Calculated properties

Crystal; Symmetry; System; Method; Remark; Result
gaseous GaCl2Br; -; -; PBE0-D3(BJ); -; "Ga-Cl distance (centre to ligand) 2.106 Å; Ga-Br distance (centre to ligand) 2.243 Å; intrinsic atomic orbital charge on the central Ga 0.77 e; Bader charge on the central Ga 1.55 e"
Se on Ge's site in free-standing monolayer GeSe (puckered); -; -; dielectric-dependent range-separated hybrid r2SCAN; "an unsure charge correction; such values missed their lab check"; "transition level above valence band (-1/-2) 1.55 eV; transition level below conduction band (-1/-2) 1.11 eV; transition level relative to the vacuum level (-1/-2) -3.97 eV"
amorphous Al2O3 at 7.2 OH per nm² with surface O-MoOCl3* formed via O-H* + MoOCl4 → O-MoOCl3* + HCl; -; reaction MoOCl3* + H2 → MoHCl3(OH)*, 1.11 nm² periodic slab, gas held at 10 Pa; transition-state theory on rev-vdW-DF2//r2SCAN+rVV10; "not checked against measurements; one patch of a glass that a learned potential made; the slab has a lower form; with estimated vibrations"; log10 of the rate constant of the reaction from the adsorbed state in s⁻¹ (250 °C) -6.3
SiH3OC(CF3)(CHC(CF3)(O)) adsorbed on the Ir (211) facet; -; -; optB88-vdW//rev-vdW-DF2; "the same calculation in rev-vdW-DF2 missed its lab check on binding energies; some starts fell apart, so it may be short-lived"; "harmonic free energy of adsorption at 10 Pa (200 °C) -1.21 eV; harmonic free energy of adsorption at 10 Pa (300 °C) -0.89 eV; harmonic free energy of adsorption at 10 Pa (400 °C) -0.58 eV"
otherwise clean GaN(10-10); -; "reaction N2H4(g) + H* → N2H3* + H2(g) (exchange with a surface group; the molecule's H atom bonds to the surface group's H atom, and the rest of the molecule stays on the surface) at a surface Ga atom, 1.32 nm² cell"; HSE06-D3(BJ)//r2SCAN+rVV10; "not checked against measurements; the barrier may be largely the molecule's release from another site"; "activation barrier (from the adsorbed state) 2.17 eV; transition-state energy (relative to the separated reactants) 0.05 eV; reverse barrier (from the adsorbed products) 1.33 eV"
beta-Si3N4; -; carbon at the silicon position (C_Si), off-centre C configuration, q = -2, n_def = 1 × 10^20 cm^-3, phonon–electron scattering omitted; r2SCAN + T-matrix and Boltzmann transport; "this method missed its lab check on dopants that give free carriers; the defect's scattering is probably a little low; this method makes the pure crystal's conductivity far too high"; "lattice thermal conductivity at 300 K (perpendicular to c) 90.4 W/(m K); lattice thermal conductivity at 300 K (along c) 161 W/(m K)"
monoclinic As2Se3; P21/c, no. 14; antimony at the selenium position (Sb_Se), 4e position, CN = 2 (As), average neighbour distance 2.45 Å; r2SCAN+rVV10 with HSE06 band edges; this method missed its lab check; "transition level above valence band (+1/0) 0.50 eV; transition level below conduction band (+1/0) 1.49 eV; transition level above valence band (0/-1) 1.02 eV; transition level below conduction band (0/-1) 0.98 eV"
amorphous 3:2:1 indium-gallium-zinc oxide; -; "In atom (neighbours O at 2.03, 2.06, 2.14 and 2.17 Å; nearest metal In at 3.16 Å; 2.7 Å from the defect) at an O vacancy (charge +1; the missing O was bonded to 2 In, 1 Ga and 1 Zn; nearest metals Ga at 2.0 Å, Zn at 2.5 Å, In at 2.7 Å, In at 3.1 Å and In at 3.6 Å)"; HSE06 on r2SCAN geometries; "a learned potential made the glass; it may ionize in a larger cell; this form is never the stable one in HSE06"; "net s spin on the atom (in its PAW sphere) 0.005 electrons; net p spin on the atom (in its PAW sphere) 0.003 electrons; net d spin on the atom (in its PAW sphere) 0.003 electrons"
HF adsorbed on TiN(111) whose next N layer is made up entirely of O, with one H per three O, attached to O; -; adsorbed without dissociation, 1.08/nm²; RPA@PBEsol//r2SCAN+rVV10; "not checked against measurements; an idealized termination"; adsorption energy (negative if bound) -0.50 eV
gaseous [MgBr2]2; -; name: magnesium dibromide dimer; r2SCAN-D4//ωB97X-D3(BJ); not checked against measurements; "adiabatic ionization energy 9.50 eV; vertical electron affinity 0.70 eV; adiabatic electron affinity (the anion is rearranged) 1.88 eV; anion vertical detachment energy (the anion is rearranged) 2.80 eV"
acetylacetone (enol) adsorbed on hydroxylated monoclinic HfO2(-111), with 2.3 terminal OH, 2.3 bridging OH and 2.3 H2O per nm²; -; coverage 0.76 per nm², reacted: split into C5H7O2 (on Hf) and H (on O), 1 O-H bond opened; rev-vdW-DF2//r2SCAN+rVV10; "not checked against measurements; other products may be lower"; reactive adsorption energy from the gas (negative if exothermic) -1.11 eV
AlCl3 adsorbed on fluorinated MgO(111), with 13.1 bridging F per nm²; -; adsorbed without dissociation, 1.09/nm²; HSE06-D3//r2SCAN+rVV10; "not checked against measurements; counts from the monomer, though the vapour can be largely dimers"; adsorption energy (negative if bound) -0.84 eV
ligand-exchange equilibrium [TeO(OH)5]⁻ + C2H5NO2 ⇌ [TeO(C2H4NO2)(OH)4]⁻ + H2O in water; -; ligand, in any protonation state: glycinate; PBE0-D3(BJ)/SMD//B3LYP-D4 with no outer waters; not checked against measurements, and ωB97M-V/SMD's mean absolute error on binding constants is 8.1 log units; log10 of the equilibrium constant at 25 °C -2.2
gaseous SnMe2(SiMe3); -; name: dimethyl(trimethylsilyl)tin; ωB97M-V//ωB97X-D3(BJ); not checked against measurements; adiabatic ionization energy 5.95 eV
the gas-phase dissociative ionization e⁻ + AlCl2(NMe2) → AlCl2⁺ + NMe2 + 2 e⁻; -; -; CCSD(T)//ωB97X-D3(BJ); not checked against measurements; thermochemical threshold energy at 0 K 11.90 eV
the gas-phase reaction Sn(OiPr)2 → Sn(OiPr) + OiPr; -; -; a collision-limit estimate on ωB97M-V//PBE0-D3(BJ); not checked against measurements; "log10 of an upper bound on the high-pressure rate constant in s⁻¹ (200 °C) -18.8; log10 of an upper bound on the high-pressure rate constant in s⁻¹ (300 °C) -12.0; log10 of an upper bound on the high-pressure rate constant in s⁻¹ (400 °C) -7.3"
the aqueous cleavage of the Si-C bond of SiF-CH2 at a corner of the cage Si4(CH2)6, whose other corners bear H (a cluster model of SiC) by water; -; 3 further explicit waters, in pure water, associative path; r2SCAN-D4/SMD//B3LYP-D4; "this method missed its lab check; in ωB97M-V/SMD it lies below a neighboring minimum, so is no barrier from that side"; Gibbs energy of the second transition state relative to the separated reactants (2 H transfers, 25 °C) 132.9 kJ/mol
gas-phase ion-pair formation e⁻ + SiH2(OEt)2 → SiH(OEt)2⁺ + H⁻ + e⁻; -; -; r2SCAN-D4//ωB97X-D3(BJ); not checked against measurements; thermochemical threshold energy at 0 K 9.43 eV
gas-phase reaction TeEt2 + H2O → TeEt(OH) + C2H6; -; -; transition-state theory on PBE0-D3(BJ); "not checked against measurements; the barrier from the reactants' complex may be much higher"; "log10 of the rate per molecule in s⁻¹ under 100 Pa of the co-reactant (200 °C) -25.1; log10 of the rate per molecule in s⁻¹ under 100 Pa of the co-reactant (300 °C) -20.2; log10 of the rate per molecule in s⁻¹ under 100 Pa of the co-reactant (400 °C) -16.8"
P substituting for Se in free-standing monolayer 1T-ZrSe2; -; -; dielectric-dependent range-separated hybrid r2SCAN; such values missed their lab check; "transition level above valence band (+1/-1) 0.49 eV; transition level below conduction band (+1/-1) 1.33 eV; transition level relative to the vacuum level (+1/-1) -6.00 eV"
gaseous Nb(NMe2); -; name: (dimethylamido)niobium; ωB97M-V without VV10//ωB97X-D3(BJ); not checked against measurements; mean static electronic polarizability 19.4 Å³
amorphous 3:1:1 indium-gallium-zinc oxide; -; "O atom (bonded to 2 In, 1 Ga and 1 Zn; 3.42 Å from the defect) at an O vacancy holding one H (charge +1; as H on metal; the missing O was bonded to 1 In and 3 Zn; nearest metals In at 2.0 Å, Zn at 2.1 Å, Zn at 2.2 Å, Zn at 2.7 Å and Zn at 3.2 Å)"; r²SCAN; "not checked against measurements; a learned potential made the glass; without the cell's charged background, about 0.2 eV higher per unit of positive charge; with the core hole its sign may differ"; "initial-state O 1s binding-energy shift (relative to its element's mean in the defect-free film) 0.39 eV; initial-state O 1s binding-energy shift (relative to the same atom without the defect) 0.00 eV"
reaction Mo((CH3)3CNH)((CH3)3CN)(NH3)* → Mo((CH3)3CN)2(NH3)* + H* on Mo/N-terminated β-Mo2N(001); -; -; optB88-vdW//rev-vdW-DF2; "this method puts whole depositions too far uphill; the program warned about an electronic state"; reaction energy (each species adsorbed separately) -0.12 eV
added copper atom in amorphous SiOₓ at x = 1.5; -; charge state +1, averaged over cells; r²SCAN; the glass is a bond-switching model; "net spin moment (at the transition state of migration) 0 μB; distance from Cu to its nearest atom (at the transition state of migration) 1.99 Å; strain energy of the glass (at the transition state of migration) 0.20 eV"
clean nickel (111) surface; -; reaction MoO2Cl2 → MoO2Cl* + Cl* (dissociative adsorption), 0.83 nm² supercell; RPBE//r2SCAN+rVV10; "not checked against measurements; a more strongly bound state lies off this path"; adsorption energy before reaction (negative if bound) 0.06 eV
aqueous-phase Ga–As bond scission in the GaAs cluster model Ga(OH)2(H2O)-AsH2 by CH3COOH; -; 3 additional explicit waters, etchant concentration 1 mol/L, via initial coordination of the entering group to the metal; ωB97M-V/SMD//B3LYP-D4; "this method missed its lab check; includes the metal's uptake of water; the metal may hold too few waters"; electronic energy of the product complex relative to the separated reactants -59.6 kJ/mol
RuO(chd)* dissociation to RuO* + chd* on the (10-15) surface of ruthenium; -; chd: 1,3-cyclohexadiene; harmonic transition-state theory on rev-vdW-DF2; this method missed its lab check on barriers; "log10 of the forward rate constant in s⁻¹ (200 °C) 7.3; log10 of the forward rate constant in s⁻¹ (300 °C) 8.3; log10 of the forward rate constant in s⁻¹ (400 °C) 9.1; log10 of the backward rate constant in s⁻¹ (300 °C, per site at unit coverages) 4.2"
amorphous SiO2 on amorphous InGaZnO4; -; "In atom (bonded to 5 O at 1.98 to 2.24 Å; 2.9 Å from the defect's centre; 0.2 Å into the amorphous SiO2 from the interface) at an O vacancy with added H (charge +1; 0.4 Å into the amorphous SiO2 from the interface) in a stack"; PBEsol ΔSCF on HSE06 geometries; "atoms' shifts narrowly missed their lab check; one small model of the interface"; "core-level In 3d binding-energy shift (relative to the same atom without the defect) 0.52 eV; initial-state part of the In 3d shift (relative to the same atom without the defect) 0.61 eV; final-state (screening) part of the In 3d shift (relative to the same atom without the defect) -0.09 eV"
SiH4* dissociation into SiH3* + H* on the Rh(111) surface at an acac coverage of 1.3 nm⁻²; -; 1.57 nm² cell, acac: acetylacetonate; RPBE//rev-vdW-DF2; "not checked against measurements; it may split as it lands; a bond is so stretched that an adsorbate may be little more than its pieces; an adsorbed state may be short-lived"; reaction energy (each species adsorbed separately) -2.00 eV
gas-phase dissociative electron attachment e⁻ + Rh(MeCp)(C4H6) → Rh(MeCp)⁻ + 1,3-C4H6; -; ligand: butadiene; PBE0-D3(BJ)//ωB97X-D3(BJ); not checked against measurements; thermochemical threshold energy at 0 K 2.73 eV
Cu; Fm-3m; cleavage through a sheet of Ir on Cu sites in the (111) plane, 4.52 Ir per nm² or 1 per 4 primitive cells of the plane, neutral cell, cut between atomic planes 2.06 Å apart; r²SCAN; this method missed its lab check; "change in the relaxed work of separation per Ir atom (its segregation energy from the crystal to the new surface, negative if it embrittles) 0.28 eV; relative change in the relaxed work of separation (from the pure crystal's) 6.4 %"
Ir/1H-TaS2 monolayer with one upper-face S monovacancy (one Ir atom, no substrate); -; adsorption site on approach from below; rev-vdW-DF2; -; "Bader charge of Ir -0.23 e; Hirshfeld moment of Ir 0.00 μB; net spin moment 0 μB; shortest Ir-S distance 2.21 Å; shortest Ir-Ta distance 2.62 Å"